Simulation summary

harmonic transition-state theory on r2SCAN+rVV10//rev-vdW-DF2 run on elementary step RhCl(CO)* → RhCl* + CO* on Rh(111) in the presence of 6.0 preadsorbed CO per nm², surface cell area 1.01 nm² (remark: the same calculation in rev-vdW-DF2 missed its lab check on clean surfaces' barriers; only an estimate, as no saddle converged; the slab's lower magnetic state isn't used; may be too fast, as any rise to the separated fragments isn't counted) finished: log10 of the forward rate constant in s⁻¹ (200 °C) = 4.5, log10 of the forward rate constant in s⁻¹ (300 °C) = 6.0, log10 of the forward rate constant in s⁻¹ (400 °C) = 7.1
harmonic transition-state theory on RPBE//rev-vdW-DF2 run on reaction Ti(N(CH3)2)4* → Ti(N(CH3)2)3* + N(CH3)2* on Si-terminated C49-TiSi2(021) (axes a < c < b) (remark: the reactant is unbound in this method, so this means little) finished: log10 of the forward rate constant in s⁻¹ (200 °C) = 10.2, log10 of the forward rate constant in s⁻¹ (300 °C) = 10.7, log10 of the forward rate constant in s⁻¹ (400 °C) = 11.1
harmonic transition-state theory on r2SCAN+rVV10//rev-vdW-DF2 run on step in which adsorbed CH2C(C)O and adsorbed O react to give adsorbed CHC(C)O and adsorbed OH on Mo(111) (remark: the same calculation in rev-vdW-DF2 missed its lab check on barriers; the barrier may be too low, as DFT didn't follow the whole path) finished: log10 of the forward rate constant in s⁻¹ (200 °C, per site at unit coverages) = 0.3, log10 of the forward rate constant in s⁻¹ (300 °C, per site at unit coverages) = 2.5, log10 of the forward rate constant in s⁻¹ (400 °C, per site at unit coverages) = 4.0, log10 of the backward rate constant in s⁻¹ (300 °C, per site at unit coverages) = 5.7
harmonic transition-state theory on rev-vdW-DF2 run on reaction AlH2(hfac)* → AlH(hfac)* + H* on Ru(0001), hfac: hexafluoroacetylacetonate (remark: this method missed its lab check on barriers) finished: log10 of the forward rate constant in s⁻¹ (200 °C) = 12.8, log10 of the forward rate constant in s⁻¹ (300 °C) = 12.8, log10 of the forward rate constant in s⁻¹ (400 °C) = 12.8, log10 of the backward rate constant in s⁻¹ (300 °C, per site at unit coverages) = 10.9, log10 of the reaction probability per collision from the gas (300 °C) = 0.0
harmonic transition-state theory on rev-vdW-DF2 run on adsorbed H2O + adsorbed Cl → adsorbed HCl + adsorbed OH on Si-terminated TaSi2(10-12) (remark: this method missed its lab check on barriers) finished: log10 of the forward rate constant in s⁻¹ (200 °C, per site at unit coverages) = 7.8, log10 of the forward rate constant in s⁻¹ (300 °C, per site at unit coverages) = 8.6, log10 of the forward rate constant in s⁻¹ (400 °C, per site at unit coverages) = 9.1, log10 of the backward rate constant in s⁻¹ (300 °C, per site at unit coverages) = 10.9
harmonic transition-state theory on optB88-vdW//rev-vdW-DF2 run on Ir(111)-mediated fragmentation of Zn(C2H5)* into Zn* and C2H5* (remark: the same calculation in rev-vdW-DF2 missed its lab check on barriers; no saddle, as the path falls straight to the products) finished: log10 of the forward rate constant in s⁻¹ (200 °C) = 9.0, log10 of the forward rate constant in s⁻¹ (300 °C) = 9.4, log10 of the forward rate constant in s⁻¹ (400 °C) = 9.6, log10 of the backward rate constant in s⁻¹ (300 °C, per site at unit coverages) = 8.7
harmonic transition-state theory on r2SCAN+rVV10//rev-vdW-DF2 run on reaction Al(EtCp)(CH3)* → Al(CH3)* + (EtCp)* on Al-terminated RuAl(100) (remark: the same calculation in rev-vdW-DF2 missed its lab check on barriers; only an estimate, as no saddle converged) finished: log10 of the forward rate constant in s⁻¹ (200 °C) = -0.6, log10 of the forward rate constant in s⁻¹ (300 °C) = 1.8, log10 of the forward rate constant in s⁻¹ (400 °C) = 3.5, log10 of the backward rate constant in s⁻¹ (300 °C, per site at unit coverages) = 5.7
harmonic transition-state theory on optB88-vdW//rev-vdW-DF2 run on dissociation of CH3CH2CH2CH3* into CH3CH2CH2CH2* and H* on Si-terminated hexagonal MoSi2(10-11) (remark: the same calculation in rev-vdW-DF2 missed its lab check on barriers) finished: log10 of the forward rate constant in s⁻¹ (200 °C) = -4.4, log10 of the forward rate constant in s⁻¹ (300 °C) = -1.6, log10 of the forward rate constant in s⁻¹ (400 °C) = 0.4, log10 of the backward rate constant in s⁻¹ (300 °C, per site at unit coverages) = -2.7, log10 of the reaction probability per collision from the gas (300 °C) = -12.7
harmonic transition-state theory on RPBE//rev-vdW-DF2 run on the reaction CH3NH* → CH3* + NH* on Al-terminated θ-CuAl2(001) finished: log10 of the forward rate constant in s⁻¹ (200 °C) = -4.3, log10 of the forward rate constant in s⁻¹ (300 °C) = -1.1, log10 of the forward rate constant in s⁻¹ (400 °C) = 1.2, log10 of the backward rate constant in s⁻¹ (300 °C, per site at unit coverages) = -11.2
harmonic transition-state theory on r2SCAN+rVV10//rev-vdW-DF2 run on reaction Al(N(CH3)2)(iPr-amd)* → Al(N(CH3)2)* + iPr-amd* on Al/Co-terminated CoAl(110), iPr-amd: N,N'-diisopropylacetamidinate (remark: the same calculation in rev-vdW-DF2 missed its lab check on barriers; the program warned about an electronic state; the slab's lower magnetic state isn't used) finished: log10 of the forward rate constant in s⁻¹ (200 °C) = 2.8, log10 of the forward rate constant in s⁻¹ (300 °C) = 4.5, log10 of the forward rate constant in s⁻¹ (400 °C) = 5.7, log10 of the backward rate constant in s⁻¹ (300 °C, per site at unit coverages) = 6.5
harmonic transition-state theory on rev-vdW-DF2 run on loss of one H atom from adsorbed CH3CCHN(CH3)CH3 to the Al/Ni-terminated NiAl(110) surface, leaving CH3CCN(CH3)CH3* and H* (remark: this method missed its lab check on barriers) finished: log10 of the forward rate constant in s⁻¹ (200 °C) = 7.3, log10 of the forward rate constant in s⁻¹ (300 °C) = 8.4, log10 of the forward rate constant in s⁻¹ (400 °C) = 9.2, log10 of the backward rate constant in s⁻¹ (300 °C, per site at unit coverages) = 6.9
harmonic transition-state theory on optB88-vdW//rev-vdW-DF2 run on NiSi(111) surface reaction SiH3N(C(CH3)(NCH(CH3)2))(CH(CH3)2) → SiH2N(C(CH3)(NCH(CH3)2))(CH(CH3)2) + H (Ni/Si termination, all species adsorbed) (remark: the same calculation in rev-vdW-DF2 missed its lab check on barriers) finished: log10 of the forward rate constant in s⁻¹ (200 °C) = 9.6, log10 of the forward rate constant in s⁻¹ (300 °C) = 10.1, log10 of the forward rate constant in s⁻¹ (400 °C) = 10.5, log10 of the backward rate constant in s⁻¹ (300 °C, per site at unit coverages) = -2.1, log10 of the reaction probability per collision from the gas (300 °C) = 0.0